CaY3H6 (R-3m) / r2SCAN / density 3.58 g/cm³ / energy above competing phases 26 meV/atom / cohesive energy 3.54 eV/atom / states at Fermi level 0.27 per eV per atom
SmLiO₂ (P4/mmm) / r2SCAN / density 6.70 g/cm³ / energy above competing phases 171 meV/atom; vs experiment: SmLiO2 (δ, P21/c): density 6.64 g/cm³ (powder, from unit cell)